DFT results

formula; system; method; remark; thermochemical threshold at 0 K [eV]
the gas-phase dissociative ionization e⁻ + TaCl4(NC4H8) → TaCl4⁺ + NC4H8 + 2 e⁻; ligand: pyrrolidino; B2GP-PLYP-D3(BJ)//ωB97X-D3(BJ); not checked against measurements; 10.63
dissociative electron capture by Ti(NH₂)₂ in the gas phase giving Ti(NH₂) + NH₂⁻; -; PBE0-D3(BJ)//ωB97X-D3(BJ); not checked against measurements; 3.39
reaction SeH(SiH₃)(g) + e⁻ → SeH⁻(g) + SiH₃⁺(g) + e⁻; -; ωB97M-V//ωB97X-D3(BJ); not checked against measurements; 9.11
the gas-phase dissociative electron attachment e⁻ + Se(NH2)(OiPr) → Se(OiPr) + NH2⁻; -; B2GP-PLYP-D3(BJ)//ωB97X-D3(BJ); not checked against measurements; 1.84
reaction Mo(C₂H₄)(CO)(g) + e⁻ → Mo(C₂H₄)⁻(g) + CO⁺(g) + e⁻; -; B2GP-PLYP-D3(BJ)//ωB97X-D3(BJ); "not checked against measurements; a ground state's spin is unsure"; 14.81
the gas-phase dissociative electron attachment e⁻ + ZnCl2(OMe2) → ZnCl2⁻ + Me2O; -; B2GP-PLYP-D3(BJ)//ωB97X-D3(BJ); not checked against measurements; -0.31
dissociative attachment process e + GeFCl → F⁻ + GeCl in the gas phase; -; CCSD(T)//ωB97X-D3(BJ); not checked against measurements; 2.10
pyridine-loss channel leading to SiH₂⁻ in gas-phase DEA to SiH₂·py; py: pyridine; PBE0-D3(BJ)//ωB97X-D3(BJ); not checked against measurements; 0.21
gas-phase dissociative ionization e⁻ + MeCN → CMe⁺ + N + 2 e⁻; parent molecule: acetonitrile; ωB97M-V//ωB97X-D3(BJ); -; 17.55
the gas-phase ion-pair formation e⁻ + InMe2(OCH2CF3) → InMe(OCH2CF3)⁺ + CH3⁻ + e⁻; -; PBE0-D3(BJ)//ωB97X-D3(BJ); not checked against measurements; 9.25
gas-phase dissociative electron attachment e⁻ + ZrCl3(dmp) → ZrCl2(dmp) + Cl⁻; dmp: 3-dimethylaminopropyl; ωB97M-V//ωB97X-D3(BJ); not checked against measurements; 1.32
F⁻ formation from gaseous MoF₃ by electron-induced ion-pair dissociation, leaving MoF₂⁺; -; r2SCAN-D4//ωB97X-D3(BJ); not checked against measurements; 11.08
gas-phase electron-impact dissociative ionization HfI + e⁻ → Hf⁺ + I + 2e⁻; -; PBE0-D3(BJ)//ωB97X-D3(BJ); "not checked against measurements; includes a large, rough spin-orbit shift; an atom's spin-orbit lowering may be too small"; 10.04
gas-phase electron-impact dissociative ionization SiFBr₂ + e⁻ → F⁺ + SiBr₂ + 2e⁻; -; CCSD(T)//ωB97X-D3(BJ); not checked against measurements; 21.96
gas-phase dissociative electron attachment e⁻ + MoO2(acac) → MoO(acac) + O⁻; acac: acetylacetonato; B2GP-PLYP-D3(BJ)//ωB97X-D3(BJ); "not checked against measurements; a ground state's spin is unsure"; 5.31
gas-phase electron-impact dissociative ionization HfCl₃(OSiH₃) + e⁻ → Cl⁺ + HfCl₂(OSiH₃) + 2e⁻; -; PBE0-D3(BJ)//ωB97X-D3(BJ); not checked against measurements; 18.21
gas-phase electron-impact dissociative ionization P(SH)₃ + e⁻ → SH⁺ + P(SH)₂ + 2e⁻; -; PBE0-D3(BJ)//ωB97X-D3(BJ); not checked against measurements; 12.93
gas-phase electron-impact dissociative ionization MoF₃Cl₂ + e⁻ → Cl⁺ + MoF₃Cl + 2e⁻; -; ωB97M-V//ωB97X-D3(BJ); not checked against measurements; 15.31
gas-phase DEA reaction InH₃ + e⁻ → InH₂⁻ + H; -; PBE0-D3(BJ)//ωB97X-D3(BJ); not checked against measurements; 1.59
reaction GeHFCl₂(g) + e⁻ → GeFCl₂⁺(g) + H(g) + 2e⁻; -; r2SCAN-D4//ωB97X-D3(BJ); not checked against measurements; 12.24
gas-phase dissociative ionization e⁻ + Y(vinyl)Cl2 → YCl2 + C2H3⁺ + 2 e⁻; -; CCSD(T)//ωB97X-D3(BJ); not checked against measurements; 12.16
gas-phase dissociative ionization e⁻ + SiMe3(CH2Ph) → SiMe2(CH2Ph) + CH3⁺ + 2 e⁻; -; ωB97M-V//ωB97X-D3(BJ); not checked against measurements; 13.75
Co(CO)₂(OH₂)⁺ + NO + 2e⁻ channel in electron ionization of gas-phase Co(CO)₂(NO)(OH₂); -; B2GP-PLYP-D3(BJ)//ωB97X-D3(BJ); not checked against measurements; 7.59
gas-phase electron-impact dissociative ionization BF₂(OH) + e⁻ → OH⁺ + BF₂ + 2e⁻; -; CCSD(T)//ωB97X-D3(BJ); not checked against measurements; 19.37